First-principles data

[HLE16] orthorhombic Ag2SnSe3(010) surface [Cmc21], thickness t = 3.7 Å: calculated smallest direct gap = 1.601 eV
[r2SCAN] Li2O [Fm-3m], (311) surface, 13.8 Å film: calculated smallest direct gap = 3.304 eV
[HISS] orthorhombic Cs2AgCl(001) surface [Cmcm], thickness t = 4.9 Å: calculated smallest direct gap = 1.205 eV
[PBEsol] tetragonal Ba2HfS2Se2(100) surface [I4/mmm], thickness t = 12.3 Å: calculated smallest direct gap = 0.947 eV